orthorhombic Ga2S3 (space group Imm2), +1% biaxial strain in (001), no Poisson relaxation by SCAN+rVV10 => energy difference ΔE with respect to the unstrained lattice 1.176 meV per atom, mean in-plane stress (negative in compression) 0.920 GPa
trigonal Rb2LiRhBr6 (space group P-3m1), [11-20] axis strained uniaxially by +1% by PBEsol => energy difference ΔE with respect to the unstrained lattice 0.200 meV per atom, uniaxial tensile stress (negative in compression) 0.216 GPa
monoclinic Cu2ZnSiS4 (space group Pc), (001) biaxial strain, ε = +0.75% by r2SCAN+D4 => energy difference ΔE with respect to the unstrained lattice 1.011 meV per atom, mean in-plane stress (negative in compression) 1.216 GPa
tetragonal CuZn2GaTe4 (space group I-42m), (100) biaxial strain, ε = -0.8% by AM05 => energy difference ΔE with respect to the unstrained lattice 0.819 meV per atom, mean in-plane stress (negative in compression) -0.588 GPa
orthorhombic Cs2PbBrI3 (space group Immm), (001) biaxial strain, ε = -0.8% by PBEsol => energy difference ΔE with respect to the unstrained lattice 0.715 meV per atom, mean in-plane stress (negative in compression) -0.297 GPa
Y2O2BrI (space group P4mm), +4.5% shear strain between [110] and [001] by r2SCAN+D3(BJ) => energy difference ΔE with respect to the unstrained lattice 1.942 meV per atom, shear stress σs 0.671 GPa
monoclinic GeSi2C3 (space group Cm), (001) biaxial strain, ε = +1% by GFN1-xTB (tight binding) => energy difference ΔE with respect to the unstrained lattice 2.757 meV per atom, mean in-plane stress (negative in compression) 3.656 GPa
GeO2 (space group Ima2), +2% uniaxial strain along [100] by PET-OMat-S (machine-learned potential) => energy difference ΔE with respect to the unstrained lattice 1.107 meV per atom, uniaxial tensile stress (negative in compression) 0.963 GPa
BaSr2CaSe4 (space group P2/m), -3% uniaxial strain along [100], other dimensions held by r²SCAN (remark: doubtful: two programs disagree under PBEsol) => energy difference ΔE with respect to the unstrained lattice 7.370 meV per atom
trigonal AgAlS2 (space group P3m1), (0001) biaxial strain, ε = -1.5% by PET-MAD-S 1.6 (machine-learned potential) => energy difference ΔE with respect to the unstrained lattice 4.151 meV per atom, mean in-plane stress (negative in compression) -2.493 GPa
orthorhombic CdSn3O4 (space group Amm2), (001) biaxial strain, ε = -1% by HSE06+D3(BJ) => energy difference ΔE with respect to the unstrained lattice 1.929 meV per atom, mean in-plane stress (negative in compression) -1.953 GPa
tetragonal InBN2 (space group P-4m2), +3% [001] uniaxial strain, lateral dimensions fixed by SevenNet-l3i5+D3(BJ) (machine-learned potential) => energy difference ΔE with respect to the unstrained lattice 9.892 meV per atom, uniaxial tensile stress (negative in compression) 10.21 GPa
TiAuGa (space group F-43m), -1.2% biaxial strain in the (001) plane by PBEsol => energy difference ΔE with respect to the unstrained lattice 2.301 meV per atom, mean in-plane stress (negative in compression) -1.659 GPa
orthorhombic InAlPAs (space group Pmm2), (001) biaxial strain, ε = +2% by PET-OMAD-S (machine-learned potential) => energy difference ΔE with respect to the unstrained lattice 5.187 meV per atom, mean in-plane stress (negative in compression) 1.714 GPa
RuNi3Si8 (space group Pm-3m), +2.4% biaxial strain in the (001) plane, other dimensions held by MACE-MPA-0 (machine-learned potential) => energy difference ΔE with respect to the unstrained lattice 15.66 meV per atom, mean in-plane stress (negative in compression) 7.150 GPa
red ZnP2, (001) biaxial strain, ε = +3% by r²SCAN => energy difference ΔE with respect to the unstrained lattice 15.48 meV per atom, mean in-plane stress (negative in compression) 4.059 GPa
CrB-type VB (space group Cmcm), -2.4% uniaxial strain along [010] by PET-OMAD-S (machine-learned potential) => energy difference ΔE with respect to the unstrained lattice 9.151 meV per atom, uniaxial tensile stress (negative in compression) -14.26 GPa
CuAg2C3N3S3 (space group Cm), +3.6% biaxial strain in the (001) plane by r²SCAN => energy difference ΔE with respect to the unstrained lattice 6.818 meV per atom, mean in-plane stress (negative in compression) 1.418 GPa
cubic NiAlGe (space group F-43m), [110] axis strained uniaxially by +0.8% by SevenNet-l3i5 (machine-learned potential) => energy difference ΔE with respect to the unstrained lattice 0.251 meV per atom, uniaxial tensile stress (negative in compression) 0.682 GPa
chalcopyrite CuAlTe2, (100) biaxial strain, ε = -1.5% by MACE-MPA-0+D3(BJ) (machine-learned potential) => energy difference ΔE with respect to the unstrained lattice 2.504 meV per atom, mean in-plane stress (negative in compression) -0.999 GPa
trigonal In5AlP4Sb2 (space group P3m1), [1-100] axis strained uniaxially by +1.5% by r2SCAN+D3(BJ)-ATM+SOC => energy difference ΔE with respect to the unstrained lattice 1.516 meV per atom, uniaxial tensile stress (negative in compression) 1.178 GPa
BeHF (space group I212121), -3% biaxial strain in the (100) plane by r2SCAN+D3(BJ) => energy difference ΔE with respect to the unstrained lattice 4.327 meV per atom, mean in-plane stress (negative in compression) -2.416 GPa
wurtzite InSb, +3% [0001]/[1-100] shear strain by SevenNet-0 (machine-learned potential) => energy difference ΔE with respect to the unstrained lattice 1.163 meV per atom, shear stress σs 0.338 GPa
WCoPt (space group Imm2), +2% uniaxial strain along [010], other dimensions held by PET-OMat-S (machine-learned potential) => energy difference ΔE with respect to the unstrained lattice 5.454 meV per atom, uniaxial tensile stress (negative in compression) 6.223 GPa